Simulation summary

formula	case	functional	remark	elastic constant C44 [GPa]	elastic constant C55 [GPa]	elastic constant C66 [GPa]
N-doped Pca2₁ HfO2 with N substituting on 9.38% of the anion sublattice and compensating O vacancies on 4.69% of O sites	fully relaxed Hf32O55N6 supercell, single-domain, x_1 along the long axis and x_3 along P, with P referenced to fluorite	HSE06	not checked against measurements; the polar phase is strongly distorted	81	70	102
polar orthorhombic ZrO2 (S.G. 29, Pca21), 1.56% O site vacancies, uncompensated	fully relaxed Zr32O63 supercell, single-domain, x_1 along the long axis and x_3 along P, with P referenced to fluorite	r²SCAN	not checked against measurements	86	84	122
N-doped Pca2₁ Hf0.5Zr0.5O2 with N substituting on 3.12% of the anion sublattice and compensating O vacancies on 1.56% of O sites	ε_biax = 0%, (001) film, one Hf16Zr16O61N2 SQS, monodomain, axes: 1 long, 3 along P (P = 0 in fluorite)	LDA	not checked against measurements	86	92	126
polar o-HfO2 with 3.12% of the cations replaced by Mg and 1.56% of the O sites left vacant as compensation	ε_biax = -3%, (001) film, one Hf31MgO63 SQS, monodomain, axes: 1 long, 3 along P (P = 0 in fluorite)	LDA	not checked against measurements	92	106	152